Calculated properties

DFT (PBE) run on Ge4Te3S (No. 221) finished: calculated E_gap = 0.00 eV
PBE+D3(BJ) run on AgLi5AlSn (No. 160), lead atom occupying a silver lattice site (Pb(Ag)), 1 in 4 (remark: doubtful: it includes the strain energy of another functional's geometry) finished: substitution energy E_sub = 0.45 eV
PBE0 run on zinc-blende SiGe (remark: doubtful: it includes the strain energy of another functional's geometry) finished: ΔE_mix vs. Fd-3m Ge and Fd-3m Si = 14.50 meV atom⁻¹
r2SCAN meta-GGA run on As2Si3O9 (P63/m), neutral As vacancy, 28-atom cell, from the pure elements (remark: doubtful: it includes the strain energy of another functional's geometry) finished: defect formation energy = 8.57 eV
r2SCAN+rVV10 run on Ga2S2Te (I41md), (100) surface, 10.8 Å film (remark: doubtful: the cell's symmetry or starting geometry may have kept it from a lower structure) finished: γ_surf = 0.96 J/m^2
optB88-vdW run on β-GaSe, cadmium atom occupying a gallium lattice site (Cd(Ga)), 1 in 16 (remark: doubtful: the moment doesn't fit the electron count, so bands are partly filled on this k-mesh) finished: total magnetic moment per cell = 0.535 Bohr magnetons, maximum local spin moment = 0.051 Bohr magnetons
DFT-LDA run on (010)-oriented AuSe surface (No. 12), 5.6 Å film finished: electronic DOS in a window of about ±0.2 eV centered on the Fermi energy = 0.482 states/eV per atom
PET-OMat-S (machine-learned potential) run on Bi4Se3Te3 (No. 10) (remark: doubtful: it includes the strain energy of another functional's geometry) finished: ΔH_f = -0.28 eV/atom
HSE06 hybrid DFT run on Al4As3Sb (Cm), neutral Al vacancy (site 2 of 4), under +1.2% of biaxial strain in the (10-10) plane (on the ordered crystal's own axes), 32-atom cell (remark: doubtful: the moment doesn't fit the electron count, so bands are partly filled on this k-mesh) finished: calculated largest energy gap near the Fermi level = 0.726 eV, calculated energy gap between occupied and unoccupied states = 0.000 eV, total magnetic moment per cell = 2 Bohr magnetons, maximum local spin moment = 0.270 Bohr magnetons
r2SCAN meta-GGA run on hexagonal CuS, neutral sulfur vacancy (V(S)) (4-fold site), 36-atom cell finished: electronic DOS in a window of about ±0.4 eV centered on the Fermi energy = 0.473 states/eV per atom
PET-OMAD-S (machine-learned potential) run on Pb2SSe (No. 166) finished: atomic volume = 27.1 Å^3/atom
r2SCAN+D3(BJ) run on InS (No. 194), isolated sheet, 4 layers finished: E_vac − E_VBM = 6.14 eV
MACE-MPA-0 (machine-learned potential) run on Ti5NiBSi2 (No. 38) finished: G_H = 88.62 GPa, Hill Young's modulus E_H = 222.2 GPa, maximum phonon frequency at Γ (simulation cell) = 462.6 cm-1, energy of mixing ΔE_mix (reference states: Ti6BSi2 and Ni6BSi2, both in space group P-62m) = -46.84 meV atom⁻¹, Poisson's ratio ν_H in the Hill approximation = 0.254, v_L (polycrystal) = 7.428 km/s
r2SCAN meta-GGA run on CoNiSi2 (No. 26), arsenic atom occupying a silicon lattice site (As(Si)) (next to 4 Co, 2 Ni and 2 Si), 1 in 16 finished: electronic DOS in a window of about ±0.4 eV centered on the Fermi energy = 0.295 states/eV per atom
PBE+D3(BJ) run on TaSnS2Se2 (No. 6), isolated sheet, 1 layer finished: electronic DOS in a window of about ±0.2 eV centered on the Fermi energy = 0.429 states/eV per atom
PET-OMAD-S (machine-learned potential) run on (010)-oriented TiNb2N3 surface (No. 63), 7.6 Å film finished: γ_surf = 2.01 J/m^2